formula; space group; system; theory; remark; result
InPd2Zr2Sb; I-42d; cobalt atom occupying a palladium lattice site, 1 in 8; r2SCAN; -; "lattice constant a 6.318 Å; lattice constant c 12.72 Å; mean distance from the doped site to its 8 nearest neighbours 2.659 Å; change in volume per atom -1.353 %"
Au2Cu3InSn6; Cm; -; r2SCAN; -; "lattice constant a 13.00 Å; lattice constant b 4.320 Å; lattice constant c 9.297 Å"
TaNb3Al12; P2/m; Ga substituting for Al (site 1 of 6), 1 in 24; r2SCAN; -; "lattice constant a 5.069 Å; lattice constant b 5.420 Å; lattice constant c 9.189 Å; mean distance from the doped site to its 12 nearest neighbours 2.821 Å; change in volume per atom 0.008 %"
Cu3Ba3Si2; R-3m; -; r2SCAN; -; "lattice constant a 5.809 Å; lattice constant c 20.35 Å"
cubic double perovskite strontium aluminum tantalate; -; molybdenum atom occupying an aluminum lattice site, 1 in 4; r2SCAN; -; "lattice constant a 7.868 Å; mean distance from the doped site to its 6 nearest neighbours 2.024 Å; change in volume per atom 2.858 %"
Ti3NbMn4; Pmmm; -; r2SCAN; -; "lattice constant a 2.990 Å; lattice constant b 4.225 Å; lattice constant c 8.418 Å"
Al5P4Sb; I-4; -; HSE06; -; "lattice constant a 8.857 Å; lattice constant c 5.610 Å"
NiPd2Pt2Fe4; C2/m; -; r2SCAN; -; "lattice constant a 11.53 Å; lattice constant b 3.601 Å; lattice constant c 6.173 Å; density 12.10 g/cm³; mean distance to the nearest neighbour 2.596 Å; β of the conventional cell 108.6 °"
Pd5Sc4Y; P4/mmm; -; r2SCAN; -; "lattice constant a 3.350 Å; lattice constant c 16.53 Å; density 7.165 g/cm³; mean distance to the nearest neighbour 2.849 Å; shortest distance between two atoms 2.804 Å"
Au5Ti3; P4/mmm; -; r2SCAN; -; "lattice constant a 3.428 Å; lattice constant c 11.55 Å"
AuIr3Y2Si4; C222; arsenic atom occupying a silicon lattice site (site 2 of 3), 1 in 12; PBEsol; -; "lattice constant a 5.872 Å; lattice constant b 5.854 Å; lattice constant c 9.838 Å; mean distance from the doped site to its 4 nearest neighbours 2.434 Å; change in volume per atom 0.691 %"
Zn2PAt; I-42d; -; HSE06; -; "lattice constant a 6.082 Å; lattice constant c 11.74 Å; density 5.686 g/cm³; mean distance to the nearest neighbour 2.477 Å; shortest distance between two atoms 2.306 Å"
Co8Ge; I4/mmm; -; r2SCAN; -; "lattice constant a 7.518 Å; lattice constant c 3.549 Å"
PdZrTe4; P-3m1; hafnium atom occupying a zirconium lattice site, 1 in 4; r²SCAN+rVV10; -; "lattice constant a 4.005 Å; lattice constant c 12.15 Å; mean distance from the doped site to its 6 nearest neighbours 2.888 Å; change in volume per atom 0.120 %"
HfCu2As2; P-3m1; -; r2SCAN; -; "lattice constant a 3.924 Å; lattice constant c 6.350 Å"
Ag6YMg; C2/m; lead atom occupying a silver lattice site (next to 8 Ag, 3 Mg and 1 Y), 16.7% Pb; r2SCAN; -; "lattice constant a 9.598 Å; lattice constant b 4.456 Å; lattice constant c 8.528 Å; mean distance from the doped site to its 12 nearest neighbours 3.098 Å; change in volume per atom 7.712 %"
ZrHfN; P3m1; fluorine atom occupying a nitrogen lattice site, 1 in 9; r2SCAN; -; "lattice constant a 3.260 Å; lattice constant c 5.223 Å; mean distance from the doped site to its 6 nearest neighbours 2.412 Å; change in volume per atom 0.372 %"
L12 Pt3Fe; Pm-3m; zirconium atom occupying an iron lattice site, 1 in 8; r2SCAN; not the ground state; "lattice constant a 3.908 Å; mean distance from the doped site to its 12 nearest neighbours 2.806 Å; change in volume per atom 1.411 %"
CdNi4Lu; F-43m; -; r2SCAN; -; "lattice constant a 6.911 Å; density 10.51 g/cm³; mean distance to the nearest neighbour 2.573 Å; mean distance from Lu to its 16 nearest neighbours 2.898 Å"
RbPt2Se3; R-3m; P substituting for Se, 1 in 12; r2SCAN; -; "lattice constant a 7.440 Å; lattice constant c 20.36 Å; mean distance from the doped site to its 3 nearest neighbours 2.301 Å; change in volume per atom -0.227 %"
Sn2InAu4Pd; Pm; antimony atom occupying a tin lattice site (next to 6 Au, 2 In and 2 Pd), 1 in 8; PBEsol; -; "lattice constant a 5.387 Å; lattice constant b 4.961 Å; lattice constant c 5.972 Å; change in volume per atom 2.820 %"
Al4Ti8CN3; P-3m1; oxygen atom occupying a nitrogen lattice site (site 2 of 2), 16.7% O; r2SCAN; -; "lattice constant a 2.994 Å; lattice constant c 27.34 Å; mean distance from the doped site to its 6 nearest neighbours 2.140 Å; change in volume per atom -0.175 %"
BiAuCa2; Fm-3m; -; r2SCAN; -; "lattice constant a 7.583 Å; density 7.404 g/cm³; mean distance to the nearest neighbour 3.284 Å; shortest distance between two atoms 3.284 Å"
lanthanum zirconate; Fd-3m; scandium atom occupying a lanthanum lattice site, 1 in 8; HSE06; -; "lattice constant a 10.74 Å; change in volume per atom -1.111 %"
Ge5S2SeTe2; P1; -; PBEsol; -; "lattice constant a 3.955 Å; lattice constant b 4.135 Å; lattice constant c 14.53 Å"
L12-ordered CuAu3; -; hafnium atom occupying a copper lattice site, 1 in 8; r2SCAN; -; "lattice constant a 4.034 Å; mean distance from the doped site to its 12 nearest neighbours 2.878 Å; change in volume per atom 1.655 %"
Ga2Hf4S; P-1; -; r2SCAN; -; "lattice constant a 3.746 Å; lattice constant b 5.724 Å; lattice constant c 6.775 Å; density 11.32 g/cm³; mean distance to the nearest neighbour 2.487 Å; mean distance from Ga to its nearest neighbour 2.477 Å"
InNi4Pd; F-43m; tin atom occupying an indium lattice site, 1 in 4; r2SCAN; -; "lattice constant a 6.714 Å; mean distance from the doped site to its 16 nearest neighbours 2.812 Å; change in volume per atom -0.021 %"
Ga2RuCa; Pnma; -; r2SCAN; -; "lattice constant a 7.373 Å; lattice constant b 6.803 Å; lattice constant c 5.997 Å; density 6.196 g/cm³; mean distance to the nearest neighbour 2.612 Å; shortest distance between two atoms 2.528 Å"
NiCa4O6; R-3c; platinum atom occupying a nickel lattice site, 1 in 4; r2SCAN; -; "lattice constant a 9.149 Å; lattice constant c 11.11 Å; mean distance from the doped site to its 6 nearest neighbours 2.031 Å; change in volume per atom 1.569 %"
beta-AuTi3; Pm-3n; nickel atom occupying a titanium lattice site, 1 in 24; r2SCAN; -; "lattice constant a 5.065 Å; mean distance from the doped site to its 14 nearest neighbours 2.916 Å; change in volume per atom -1.100 %"
SnGeTe2; C2; thallium atom occupying a tin lattice site (site 2 of 3), 1 in 9; r2SCAN; -; "lattice constant a 7.546 Å; lattice constant b 13.64 Å; lattice constant c 7.601 Å; mean distance from the doped site to its 6 nearest neighbours 3.266 Å; change in volume per atom -0.954 %"